Simulation summary

[r²SCAN] Ga2O3 with an amorphous structure, Ga atom (bonded to 5 O; 3.80 Å from the defect) at interstitial H (charge -1; as H on metal; nearest metals Ga at 1.5 Å, Ga at 2.4 Å, Ga at 3.1 Å, Ga at 3.2 Å and Ga at 3.3 Å) (remark: not checked against measurements; a learned potential made the glass; usually not the lowest form at this charge; without the cell's charged background, about 0.2 eV higher per unit of positive charge; with the core hole its sign may differ): ΔE_B(Ga 1s, initial state) with respect to the pristine-film Ga average = -0.37 eV, change in the atom's initial-state Ga 1s binding energy on introducing the defect = -0.26 eV
[r2SCAN molecular dynamics] hydroxylated monoclinic HfO2(001), with 7.6 bridging OH per nm², then modified (OH replaced by F: 5.7 per nm²), recoil ejection of HfF from the surface, outward-normal kick to the whole HfF group incl. shared ligands, 4 Hf-O, 1 Hf-F and 1 F-Hf bonds to the surface, Hf 1.16 Å below the highest atom, 1.06 nm² cell, 0 K, one trajectory, 16.4 eV recoil, departing fragment = kicked atoms plus ligands that stayed on them, minus any that broke away (remark: may be off, as the trajectory didn't conserve energy well): perpendicular kinetic energy of the ejecting fragment, t = 161.8 fs = 0.80 eV, perpendicular kinetic energy of the ejecting fragment, t = 223.3 fs = 0.49 eV
[r2SCAN+rVV10] OH-terminated amorphous Al2O3 (7.2 OH nm⁻²), Pt atom (in a molecule with no bond to the surface; bonded to 8 C) of intact adsorbed Pt(MeCp)Me3, coverage = 0.90/nm2 (remark: one small patch, and a learned potential made the glass; the surface is metastable, as it has a lower form): minimum bond distance r_min(Pt–C) = 2.06 Å, maximum Pt–C bond length = 2.36 Å, z coordinate relative to the highest non-hydrogen atom of the slab without adsorbate = 1.8 Å
[TASK on r2SCAN geometries] antimony-doped anatase TiO2 (I41/amd), 3.12% Ti-site substitution, 9.1×10²⁰ cm⁻³, neutral dopants in a periodic supercell, undoped r2SCAN lattice parameters, without SOC (remark: not checked against measurements): band velocity renormalization v/v_undoped at the Fermi surface (corrected for Brillouin-zone folding) = 0.96, unfolded spectral weight at the Fermi wave vector k_F = 94 %, projection of the band onto Sb atoms at the Fermi surface = 0.1 %, projected weight of the undoped band on the atom to be replaced, at the Fermi surface = 3.0 %
[DD-r2SCAN] ZnO, substitutional Au on the Zn site, N↑ − N↓ equivalent to 1 μB at q = 0 and 0 μB at q = -1 (remark: such barriers missed their lab check, and real ones can be far lower): classical e⁻ capture barrier (CCD curve crossing, q_initial = 0) = 0.05 eV, Marcus electron-capture barrier, q = 0 = 0.07 eV, Marcus barrier for hole capture in charge state -1 = 0.27 eV
[transition-state theory on PBEsol] single Co adatom at a densely packed step edge of Rh(100) (remark: the same calculation in r2SCAN+rVV10 missed its lab check on barriers): ledge-diffusion hop rate per path along the step bottom at 25 °C = 0.52 s⁻¹, ledge-diffusion hop rate per path along the step bottom at 100 °C = 230 s⁻¹, ledge-diffusion hop rate per path along the step bottom at 250 °C = 230000 s⁻¹, ledge-diffusion hop rate per path along the step bottom at 400 °C = 1.1e+07 s⁻¹
[HSE06-D3(BJ)//r2SCAN+rVV10] α-cristobalite SiO2(101) surface with a coverage of 4.9 Cl/nm², etch step (*O)3SiCl + HF(g) + NH3(g) → (*O)2SiClF + *OH + NH3(g) (HF breaking the Si-O back bond, with NH3 as the proton's relay), simulation cell of 1.63 nm² (remark: r2SCAN+rVV10 missed its lab check on barriers): activation energy from the adsorbed state = 0.76 eV, relative TS energy (separated reactants = 0) = -0.15 eV, activation energy of the reverse reaction starting from the adsorbed products = 0.22 eV
[binary-encounter-Bethe (BEB) theory on Hartree-Fock orbitals with an ωB97M-V threshold] gaseous Y(iPr)Cl2, name: dichloro(isopropyl)yttrium (remark: not checked against measurements): total electron-impact ionization cross section at 70 eV = 18.5 Å², total electron-impact ionization cross section at 100 eV = 17.8 Å², total electron-impact ionization cross section at 200 eV = 13.9 Å², total electron-impact ionization cross section at 500 eV = 8.03 Å², total electron-impact ionization cross section at 1000 eV = 4.84 Å²
[GGA-PBEsol] RuAl(110)/N/RuAl(110) sandwich (CsCl-type RuAl, 12.7 N atoms per nm²), from bottom to top, no twist between close-packed directions (remark: the same calculation in r2SCAN missed its lab check; an idealized interface; a lower structure may exist): work of separation for the easiest cleavage plane = 3.23 J m-2
[PBEsol ΔSCF on r2SCAN+rVV10 geometries] CoSi2(111) without adsorbates, its outer trilayer consisting of one Co plane between two Si planes, Ti atom (in I3Ti; bonded to 3 I, and to 4 Si and 3 Co of the surface) of reacted TiI4 (split into I3Ti (on Co and Si) and I (on Co and Si)), coverage = 0.91/nm2 (remark: its lab check passed, but had no case like this; its calibration, in a metal, may not carry over; other products may be lower; less sure for a transition metal in a compound): Ti 2p3/2 BE (vs. E_F, one-point calibration to experiment) = 454.22 eV
[r²SCAN] Pca2₁ Hf0.5Zr0.5O2 with Sc on 3.12% and P on 3.12% of the cation sites, unstressed, one Hf15Zr15ScPO64 SQS, uniform polarization inversion, polar → tetragonal → reversed polar (remark: the same calculation in r2SCAN+rVV10 missed its lab check; the tetragonal structure is distorted; real films switch at far lower fields): forward intrinsic coercive field (maximum-slope estimate from the switching path) = 49.6 MV/cm, intrinsic E_c from the steepest slope of the path (backward) = 34.6 MV/cm
[rev-vdW-DF2] bare TiN(100) surface, band of the Hf-Cl stretch of Cl bonded to Hf and Ti (2 modes per cell) at the reacting site after the step HfCl4 → HfCl3* + Cl*, in-plane cell area of 1.2 nm² (remark: such values missed their lab check in r2SCAN+rVV10; the product may have lower forms; less sure, as it couples to atoms that were held): intensity-weighted average harmonic wavenumber = 335 cm^-1
[RPBE on rescaled r2SCAN geometries] tetragonal W2N (space group I41/amd), self-supporting film (orientation (100), thickness 0.43 nm), 2-atomic-layer film with current flowing along [010] at 300 K (remark: not checked against measurements): ballistic conductance per unit width = 6.39 G₀/nm, Sharvin conductance per unit area = 1.14 ×10¹⁵ S/m², (G_bal/A)/(G_bal/A)_bulk = 1.29, bulk-normalized conductivity (CRTA, same τ as bulk) = 1.18
[optB88-vdW//rev-vdW-DF2] reaction Ir(C2H4)2(Cp)* → Ir(C2H4)2* + (Cp)* on Ir(100) (remark: the same calculation in rev-vdW-DF2 missed its lab check; DFT didn't follow the whole path): barrier height from the adsorbed reactant to the transition state = 0.20 eV, E_a,app (from the gas-phase reactant) = -1.34 eV
[r2SCAN on HSE06 geometries] tetragonal ZrSiO4 (space group I41/amd), complex formed by substitutional La on the Zr site and an O vacancy defect, charge +2, spin 1/2, about C1 symmetry, nucleus: Si with 4 O at 1.60 to 1.65 Å, 1.65 Å from the atom with the most spin (remark: the defect's images may have set the spin's place): atomic spin population (Voronoi partitioning) = -0.010 electrons
[PBEsol (partly with r2SCAN force constants) + T-matrix and Boltzmann transport] GaP, Al interstitial, q = +1, n_def = 1 × 10²⁰ cm⁻³, no scattering by free carriers (remark: the same calculation in r2SCAN missed its lab check on dopants that give free carriers; the defect's scattering is probably a little low; may not be converged in the phonon mesh): drop in κ_lat at T = 300 K = 66 %, 300 K thermal resistivity rise due to defects = 20 m K/kW
[rev-vdW-DF2] bare Ag(111) surface, ordered monolayer of the alkyne C10H18 (R-C≡CH → RCC* + ½ H2, R = octyl), 4.63 molecules/nm², 1 per cell (remark: this kind of calculation missed its lab check): d_SAM (top uncoated-surface atom to top adsorbate atom, excl. H) = 10.4 Å
[binary-encounter-Bethe (BEB) theory on Hartree-Fock orbitals with an ωB97M-V threshold] gaseous SiI(OMe)2, name: iododimethoxosilicon (remark: this method missed its lab check): peak electron-impact TICS = 16.0 Å²
[transition-state theory with Eckart tunneling on CCSD(T)//ωB97X-D3(BJ)] gas-phase ligand-exchange reaction GaH(C2H5)2 + SiH4 → GaH2(C2H5) + SiH3CH2CH3 (remark: not checked against measurements; its basis overbinds saddles with such heavy atoms, so the barrier is probably too low): log10 of the bimolecular rate constant in cm³/(molecule·s) at 100 °C (high-pressure limit) = -30.3, log10 of the bimolecular rate constant in cm³/(molecule·s) at 200 °C (high-pressure limit) = -26.9, log10 of the bimolecular rate constant in cm³/(molecule·s) at 300 °C (high-pressure limit) = -24.6, log10 of the bimolecular rate constant in cm³/(molecule·s) at 400 °C (high-pressure limit) = -23.0
[r2SCAN ΔSCF] amorphous phase of In-Ga-Zn-O with 4:1:1 cation stoichiometry, O atom (of a hydroxyl; neighbours Zn at 2.12 Å (which has 5 O), In at 2.18 Å (5 O), In at 2.34 Å (6 O); H at 0.987 Å; 0.99 Å from the defect) at interstitial H (charge +1; as a hydroxyl; nearest metals In at 2.5 Å, Zn at 2.5 Å, In at 2.6 Å, In at 2.8 Å and In at 3.0 Å) (remark: a learned potential made the glass; without the cell's charged background, about 0.2 eV higher per unit of positive charge): O 1s core-level shift (CLS) from the mean O binding energy in the pristine film = 1.92 eV
[HSE] amorphous In-Zn oxide (In:Zn = 1:1), O vacancy holding one H (charge 0; as H on metal; the missing O was bonded to 1 In and 2 Zn; nearest metals Zn at 1.6 Å, In at 2.1 Å, Zn at 2.3 Å, In at 2.9 Å and Zn at 3.4 Å) (remark: not checked against measurements; a learned potential made the glass; a separate and much higher structure than the next lower charge's): ΔE vs. the mean of the q+1 and q−1 charge states (state q never stable if ΔE > 0) = 2.09 eV
[HISS] regular C-C bond with added N near the interface of SiO2 on the polar faces of 4H-SiC (model 4), 1.1 Å into the 4H-SiC from its (0001) silicon-face interface with SiO2 (interface 1) (remark: one site in one model; one charge is only metastable; the defect moves or rebonds away from this site; the same calculation in HSE06 missed its lab check): +3/+2 trap level above the valence band edge of 4H-SiC = -0.55 eV
[r2SCAN+rVV10] clean Mo(110) surface, band of the rock of CH3 bonded to C (mixed with the C-C stretch of CH3 bonded to C; the highest in wavenumber of 8 such; 2 modes per cell) at the reacting site after the step SiH3(NiPr2) → SiH3* + NiPr2*, in-plane cell area of 1.1 nm² (remark: the product may have lower forms): portion of the band attributable to the stated motion = 54 %
[LAK on r2SCAN geometries] amorphous In-Ga oxide (In:Ga = 1:1), In atom (bonded to 6 O; 3.77 Å from the defect) at an O vacancy with one H 2.1 Å away (charge -1; as H on metal; the missing O was bonded to 3 Ga; the metals nearest to the vacant site are Ga at 1.7 Å, In at 1.7 Å, Ga at 2.7 Å, Ga at 3.3 Å and Ga at 3.4 Å) (remark: such values missed their lab check, which had only other elements; a learned potential made the glass; metals trap two of the electrons, and in HSE06 such forms are almost never as stable as charge +1; includes a lasting rearrangement of the glass): ¹¹⁵In quadrupolar coupling constant C_Q = 100 MHz
[r²SCAN] amorphous InGaO_x (In/Ga = 1/2), In atom (bonded to 6 O at 2.10 to 2.36 Å), pristine, quenched model 6 (remark: such values missed their lab check, which had only other elements; a learned potential made the glass): ¹¹⁵In quadrupolar coupling constant C_Q = 271 MHz, η (EFG) = 0.84
[r²SCAN] amorphous phase of In-Ga-Zn-O with 1:4:1 cation stoichiometry, O atom (bonded to 3 Ga; 3.70 Å from the defect) at interstitial H (charge -1; as a hydroxyl; nearest metals Ga at 2.5 Å, Ga at 2.7 Å, In at 2.7 Å, In at 2.7 Å and Zn at 2.8 Å) (remark: not checked against measurements; a learned potential made the glass; metals trap two of the electrons, and in HSE06 such forms are almost never as stable as charge +1; includes a lasting rearrangement of the glass; without the cell's charged background, about 0.2 eV higher per unit of positive charge; with the core hole its sign may differ): ΔE_B(O 1s, initial state) with respect to the pristine-film O average = 0.15 eV, change in the atom's initial-state O 1s binding energy on introducing the defect = 0.09 eV
[binary-encounter-Bethe (BEB) theory on G0W0 levels//ωB97X-D3(BJ)] gaseous MoO2Cl(NEtMe), name: chloro(ethylmethylamido)dioxomolybdenum (remark: not checked against measurements): Maxwell-averaged electron ionisation rate coefficient ⟨σv⟩ at T_e = 2 eV = 3.4e-16 m³/s, Maxwell-averaged electron ionisation rate coefficient ⟨σv⟩ at T_e = 3 eV = 3.2e-15 m³/s, Maxwell-averaged electron ionisation rate coefficient ⟨σv⟩ at T_e = 5 eV = 2.4e-14 m³/s, Maxwell-averaged electron ionisation rate coefficient ⟨σv⟩ at T_e = 10 eV = 1.4e-13 m³/s
[r2SCAN with HSE06 band edges] cubic BP, W interstitial (remark: a lower state may be missing; unreliable, as a larger cell changes the relaxation energy greatly): E_rel (e⁻ capture at q = +1) = 0.33 eV
[HSE] rutile (TiO2), complex formed by substitutional Mg on the Ti site and substitutional Mg on the Ti site, charge -1, spin 1/2, about C1 symmetry, nucleus: Mg with 6 O at 1.90 to 2.07 Å, part of the defect, 2.07 Å from the atom with the most spin (remark: this charge is never the stable one): atomic spin population (Voronoi partitioning) = -0.001 electrons, l = 0 projected spin population in the atom's PAW sphere = -0.001 electrons, N_p↑ − N_p↓ in the atom's PAW sphere = -0.001 electrons
[PBEsol with a finer k-mesh on r2SCAN+rVV10 geometries] wurtzite Zn0.67Mg0.33O(0001) film sandwiched between N-terminated VN(111) electrodes under short-circuit conditions, 8-cation-layer film, minority cations ordered in zigzag chains, NaCl-type VN electrodes strained to the film's lattice, monodomain, sharp interfaces (remark: the same calculation in r2SCAN+rVV10 missed its lab check; an electrode reconstructed; a band edge may be pinned at the Fermi level; includes any change in the interface's bonding): electron barrier change ΔΦ_n upon polarization switching (away from the electrode minus toward it) = -0.39 eV
[rev-vdW-DF2] bare Cu(110) surface, ordered monolayer of the thiol C12H26S (R-SH → RS* + ½ H2, R = dodecyl), 4.46 molecules/nm², 2 per cell (remark: this kind of calculation missed its lab check; without the metal adatoms that real thiolates bind): d_SAM (top uncoated-surface atom to top adsorbate atom, excl. H) = 13.1 Å
[r2SCAN ΔSCF on r2SCAN+rVV10 geometries] bare zinc-blende ZnS(110), surface Zn atom (bonded to 3 S, and to Cl of the adsorbate; 0.3 Å below the adsorbate-free surface's top heavy atom) beside intact adsorbed HfCl4, coverage = 0.82/nm2 (remark: its lab check passed, but had no case like this; its calibration, in a metal, may not carry over): Zn 2p3/2 BE (vs. E_vac of the adsorbate-free surface, one-point calibration to experiment) = 1027.22 eV